According to r2SCAN, SrAg2In2 in I4/mmm has a mean Bader basin volume (Sr) of 21.2 Å³, a mean Bader basin volume (Ag) of 27.1 Å³ and a mean Bader basin volume (In) of 25.9 Å³. According to r2SCAN shifted to the HSE06 gap, monoclinic Ba2Ru3O8 in C2/m, monoclinic has a computed onset above band gap of 0.02 eV, an onset of direct absorption at 10 per μm of 2.22 eV, a direct absorption at 589 nm of 5.7 per μm and an efficiency of an ideal solar cell 0.5 μm thick by direct absorption of 23.5 %. According to r2SCAN, hexagonal CaCuSn in P-6m2, hexagonal has an interband ε2 (0.5 eV) of 11, an interband ε2 (0.75 eV) of 13, an interband ε2 (1 eV) of 1.8, an interband ε2 (1.25 eV) of 0.71, an interband ε2 (1.5 eV) of 1.9 and an interband ε2 (2 eV) of 23. According to r2SCAN, Y4Pd2InGe4 in C2/m has an elastic constant (C11) of 187 GPa, an elastic constant (C12) of 62.5 GPa, an elastic constant (C13) of 39.2 GPa, an elastic constant (C22) of 154 GPa, an elastic constant (C23) of 73.7 GPa and an elastic constant (C33) of 166 GPa.